{"formula": "amorphous In-Ga-Zn oxide (In:Ga:Zn = 1:4:1)", "case": "O atom (bonded to 1 In, 1 Ga and 1 Zn at 1.80 to 2.12 Å), defect-free, quenched sample 3", "xc": "HSE06 on r²SCAN geometries", "remark": "such values missed their lab check; a learned potential made the glass", "quadrupole coupling C_Q of ¹⁷O [MHz]": 5.63}
{"formula": "amorphous SiO2 with a surface OH concentration of 4.1 × 10¹⁴ cm⁻²", "case": "etch step (*O)2SiF2 + HF(g) + NH3(g) → (*O)SiF3 + *OH + NH3(g) (HF breaking the Si-O back bond, with NH3 as the proton's relay), 1.45 nm² cell, Si site starting with 1.58 and 1.58 Å bonds to F and 1.59 and 1.61 Å bonds to O", "xc": "rev-vdW-DF2//r²SCAN+rVV10", "remark": "r2SCAN+rVV10 missed its lab check on barriers; a barrierless path may exist; a better way to the gas may need less; a higher saddle may lie on the way; one patch of a glass that a learned potential made; one site of one small amorphous model; the reference surface relaxed to a lower form; the saddle covers only a later part of the step; the surface is metastable, as it has a lower form", "overall barrier (largest rise from any state to a later one, desorption included) [eV]": 1.56}
{"formula": "intact Si–O bond near the interface of HfO2/SiO2 on Si0.75Ge0.25(001) strained to match Si", "case": "1.7 Å into the amorphous SiO2 from interface 1, the upper (001) face of Si0.75Ge0.25 against SiO2, total charge 0, reaction: among the atoms of Si-O + H2O, a step that breaks Hf-O and O-H and forms O-H and Si-O", "xc": "r²SCAN+rVV10", "remark": "one path at one site in one model; a more direct path may be much lower; an end point may not be fully relaxed; not checked against measurements", "forward barrier [eV]": 3.00, "reverse barrier [eV]": 0.62}
{"formula": "amorphous InZnO_x (In/Zn = 1/5)", "case": "metal with a share of the trapped electrons at an O vacancy (charge 0)", "xc": "LAK ΔSCF on r²SCAN geometries", "remark": "not checked against measurements; a learned potential made the glass; some sites may ionize in a larger cell; some sites include a lasting rearrangement of the glass", "core-level Zn 2p binding-energy shift (relative to its element's mean in the defect-free film, mean over 29 sites where that is Zn) [eV]": 0.03, "core-level Zn 2p binding-energy shift (relative to its element's mean in the defect-free film, lowest of 29 sites where that is Zn) [eV]": -0.52, "core-level Zn 2p binding-energy shift (relative to its element's mean in the defect-free film, highest of 29 sites where that is Zn) [eV]": 0.73, "scatter (1σ) of the core-level Zn 2p binding-energy shift (over 29 sites where that is Zn) [eV]": 0.33, "core-level Zn 2p binding-energy shift (relative to its element's mean in the defect-free film, mean over the 4 sites where it's bonded to 2 O) [eV]": 0.54, "core-level Zn 2p binding-energy shift (relative to its element's mean in the defect-free film, mean over the 25 sites where it's bonded to 3 O) [eV]": -0.05}
{"formula": "hydroxylated m-HfO2(001) with 7.6 bridging OH/nm²", "case": "band of the bend of OH bonded to two Hf (the 2nd highest in wavenumber of 5 such; 4 modes per cell) at the reacting site before the step O-H* + HfCl4 → O-HfCl3* + HCl, slab model with a cell area of 1.1 nm²", "xc": "rev-vdW-DF2", "remark": "not checked against measurements", "infrared intensity (per cell, field normal to the surface) [km/mol]": 80}
{"formula": "SiH3N(CH3)2 adsorbed on Si-terminated Mo3Si(110) precovered with 3.0 CO per nm²", "case": "1.35 nm² cell", "xc": "rev-vdW-DF2", "net Bader charge on the adsorbate [e]": -0.51, "work function change on adsorption [eV]": -0.67, "highest harmonic wavenumber of the adsorbate [cm-1]": 3046}
{"formula": "C at the coincidence interface of Cu(111) with C-terminated 3C-SiC(-1-1-1)", "case": "ground-state solute site, one solute per 0.72 nm² of interface, lattice-matched at 13:9 surface cells with a 13.9° twist, SiC strained by -1.4% and -1.4%", "xc": "r2SCAN", "remark": "an idealized interface, with no sites tried inside the SiC", "Hirshfeld magnetic moment of the C solute [μB]": 0.00, "Voronoi volume of the C solute [Å³]": 8.0}
{"formula": "Nb-Al compound NbAl3", "sg": "I4/mmm", "case": "Sb diffusing by the vacancy mechanism, substitutional on the Al site, paired with V_Al", "xc": "optB86b-vdW on r²SCAN geometries", "remark": "not checked against measurements; activation energies built on it missed their lab check", "migration barrier (within the (001) plane) [eV]": 1.01, "upper bound on the migration barrier (in all three dimensions) [eV]": 1.90, "top of the highest hop in which the guest moves (above the lowest guest-vacancy pair) [eV]": 1.01}
{"formula": "monoclinic ZrO2(-111), hydroxylated with 2.3 nm⁻² terminal OH, 2.3 nm⁻² bridging OH and 2.3 nm⁻² H2O", "case": "reaction O-H* + Sn(NMe2)4 → O-Sn(NMe2)3* + HNMe2 (first ligand exchange), 1.33 nm² simulation cell", "xc": "HSE06-D3(BJ)//r²SCAN+rVV10", "remark": "not checked against measurements", "adsorption energy before reaction (negative if bound) [eV]": -1.45, "reaction energy (from the separated reactants to the separated products) [eV]": -0.54, "reaction energy (from the separated reactants to the separated products, at the best site found) [eV]": -1.71, "reaction energy (from the separated reactants to the adsorbed products, before desorption) [eV]": -1.44, "desorption energy of the gaseous product [eV]": 0.90}
{"formula": "yttrium aluminum garnet (Y3Al5O12)", "case": "substitutional Bi impurity at the Al site, at the 16a Wyckoff position with 6 O nearest neighbours, average distance 1.92 Å", "xc": "DD-RSH-CAM", "distance from the Bi atom to its nearest neighbour, O (charge +2) [Å]": 2.03, "displacement of the Bi atom from the lattice site (charge +2) [Å]": 0.00, "distance from the Bi atom to its nearest neighbour, O (charge 0) [Å]": 2.25, "displacement of the Bi atom from the lattice site (charge 0) [Å]": 0.00}
{"formula": "CH3CH(CH3)OH on Ru(0001) with 5.9 preadsorbed CH3 per nm²", "case": "periodic surface cell of 1.02 square nanometres", "xc": "rev-vdW-DF2", "net Bader charge on the adsorbate [e]": -0.02, "work function change on adsorption [eV]": -0.19, "highest harmonic wavenumber of the adsorbate [cm-1]": 3376}
{"formula": "single Co adatom at a close-packed step of V(110)", "xc": "transition-state theory on PBEsol", "remark": "the same calculation in r2SCAN+rVV10 missed its lab check on barriers; the adatom is metastable, as it's lower once it enters or rearranges the surface; functionals disagree on its spin", "rate per path of hopping along the step's foot (25 °C) [s⁻¹]": 5e+06, "rate per path of hopping along the step's foot (100 °C) [s⁻¹]": 7e+07, "rate per path of hopping along the step's foot (250 °C) [s⁻¹]": 1.4e+09, "rate per path of hopping along the step's foot (400 °C) [s⁻¹]": 7.7e+09}
{"formula": "ruthenium oxide (RuO2)", "sg": "P42/mnm", "case": "P interstitial (P(i)), lowest-energy P interstitial, CN = 3 O, off-lattice displacement of host Ru", "xc": "r2SCAN", "remark": "run without spin, though r2SCAN would give the crystal moments", "vibrational energy ħω of P in the fixed host (lowest of three modes) [meV]": 70, "vibrational energy ħω of P in the fixed host (middle of three modes) [meV]": 81, "vibrational energy ħω of P in the fixed host (highest of three modes) [meV]": 84}
{"formula": "an O vacancy with added N near the interface of amorphous HfO2 on amorphous In3GaZn2O8", "case": "0.5 Å into the amorphous In3GaZn2O8 from interface 1", "xc": "r2SCAN", "remark": "one site in one model; a lower structure may be missing; the passivant doesn't stay bonded at the defect; includes a wider rearrangement of the stack; not checked against measurements", "binding energy (positive if bound) relative to a free N atom (Fermi level at the VBM of amorphous In3GaZn2O8) [eV]": 5.22}
{"formula": "cubic In2O3", "case": "N substituting for O paired with Zn substituting for In (N(O)–Zn(In)), spin-1 defect with charge +2, at the indium site surrounded by 6 oxygen atoms at an average of 2.19 Å, symmetry close to C1", "xc": "DD-PBE0 on HSE06 geometries", "net spin on all the In atoms [electrons]": 0.05, "net spin on all the N atoms [electrons]": 1.21, "net spin on all the O atoms [electrons]": 0.71, "net spin on all the Zn atoms [electrons]": 0.03}
{"formula": "amorphous Si52N56H16 (a model of Si-rich SiN:H at 13 at.% H concentration)", "case": "reaction Si-Si + H2 → Si-H + H-Si of one molecule with one Si-Si bond, lowest located in a site search for this bond type", "xc": "r²SCAN on r²SCAN+rVV10 geometries", "remark": "the same calculation in r2SCAN+rVV10 missed its lab check on reaction energies; the glass is a bond-switching model", "reaction energy (from the free gas and the empty glass, negative if favourable) [eV]": -0.47}
{"formula": "amorphous InGaO_x (In/Ga = 1/5)", "case": "O atom (bonded to 3 Ga; 2.54 Å from the defect) at an O vacancy holding two H (charge +2; as one H on metal and a hydroxyl; the missing O was bonded to 3 Ga; nearest metals Ga at 1.9 Å, Ga at 2.2 Å, Ga at 2.3 Å, In at 3.5 Å and Ga at 3.7 Å)", "xc": "r2SCAN", "remark": "such values missed their lab check; a learned potential made the glass", "quadrupole coupling C_Q of ¹⁷O [MHz]": 6.12, "field-gradient asymmetry η": 0.55}
{"formula": "interstitial O atom near the interface of a HfSiO4 layer on Si(001)", "case": "7.1 Å into the amorphous HfSiO4 from interface 2, the lower (001) face of Si against HfSiO4, bonded to 1 Hf + 1 O at charge 0, bonded to 1 Hf + 1 Si at charge -2", "xc": "HSE06", "remark": "one site in one model; shallow levels aren't counted", "stable charge across the gap of Si [e]": -2}
{"formula": "α-Al2O3", "sg": "R-3c", "case": "F on O's site next to Zn on Al's site, charge +1, spin 1/2, about C1 symmetry, nucleus: F with 2 Al at 1.89 to 1.96 Å, part of the defect, 2.72 Å from the atom with the most spin", "xc": "r²SCAN on HSE06 geometries", "net spin on the atom (in its Voronoi cell) [electrons]": -0.002}
{"formula": "rutile TiO2", "case": "Pd substituting for Ti (Pd(Ti)), charge -2, spin 1, about D2h symmetry, nucleus: O with 2 Ti at 1.86 Å and 1 Pd at 2.16 Å, 2.16 Å from the atom with the most spin, mean of 4 alike", "xc": "r²SCAN on HSE06 geometries", "remark": "in a test radical the isotropic part was over 25% off the all-electron value", "isotropic ¹⁷O hyperfine coupling a [MHz]": -29.8, "axial ¹⁷O hyperfine coupling b (A∥ = a + 2b) [MHz]": -7.01}
{"formula": "freestanding (100)-oriented ZrO2 thin film 6 cation layers thick, cut from the ferroelectric orthorhombic Pca2_1 phase", "case": "P ∥ c, bare 1×2 surface cell (51 Å²), 1 Hf_Zr in the middle of the film", "xc": "PBEsol on r²SCAN+rVV10 geometries", "remark": "not checked against measurements; the doped film is only metastable", "solution energy (taking up monoclinic HfO2 and giving off monoclinic ZrO2) [eV per Hf]": 0.020, "magnitude of the change on doping in the vacuum-level step [eV]": 0.02}
{"formula": "β-Ga2O3", "case": "Fe substituting for Ga paired with S substituting for O (Fe(Ga)–S(O)), charge 0, spin 5/2, on the O site with 3 Ga at a mean 1.91 Å and the Ga site with 6 O at a mean 2.00 Å, about C1 symmetry, nucleus: O with 3 Ga at 1.86 to 2.10 Å and 1 Fe at 2.15 Å, 2.15 Å from the atom with the most spin", "xc": "r²SCAN on HSE06 geometries", "quadrupole coupling eQVzz/h of ¹⁷O [MHz]": -2.18, "net spin on the atom (in its Voronoi cell) [electrons]": 0.080}
{"formula": "amorphous InGaZnO4 with 6.9 OH per nm²", "case": "band of the Ga-O stretch of O bonded to Ga and W (mixed with the W-O stretch of O bonded to Ga and W; one mode per cell) at the reacting site after the step O-WF5* + H2O → O-WF4(OH)* + HF (earlier: WF6 binds at O-H and loses F as HF), 1.2 nm² cell", "xc": "rev-vdW-DF2", "remark": "such values missed their lab check in r2SCAN+rVV10; one small patch, and a learned potential made the glass; the product may have lower forms; less sure, as it couples to atoms that were held", "harmonic wavenumber [cm-1]": 440}
{"formula": "amorphous InZnO_x (In/Zn = 1/3)", "case": "In atom (bonded to 4 O; to 5 O without the defect; 1.93 Å from the defect) at an O vacancy (charge 0; the missing O was bonded to 2 In and 1 Zn; nearest metals Zn at 1.2 Å, In at 1.9 Å, In at 2.1 Å, Zn at 3.2 Å and Zn at 3.4 Å)", "xc": "LAK on r²SCAN geometries", "remark": "such values missed their lab check, which had only other elements; a learned potential made the glass", "quadrupole coupling C_Q of ¹¹⁵In [MHz]": -296}